First-principles data

| compound | method | result |
|---|---|---|
| monolayer InSe/As(0001) interface | r2SCAN+rVV10 | unrelaxed work of separation W_sep 0.228 J m-2; interface distance d 3.37 Å; contact work function 4.65 eV; change in vacuum level upon adsorption of the 2D material -0.00471 eV |
| I41/amd NbBO4(100) on P-3m1 HfSe2(0001) | r2SCAN+rVV10 | separation work 0.316 J m-2; minimum interfacial distance 3.10 Å; dipole-induced potential shift at the interface 0.0480 eV |
| R-3m Bi3Se4(0001) on P41212 TeO2(101) | r2SCAN+rVV10 | minimum interfacial distance 3.25 Å; dipole-induced potential shift at the interface -0.0648 eV |
| Ta(110) bonded to Al-ended Ti2AlN(0001) | r2SCAN+rVV10 | ideal work of separation (W_sep) 4.07 J m-2; work of adhesion (capped at twice the metal surface energy) 4.07 J m-2; wetting angle 64.9 degrees; interface spacing 2.24 Å |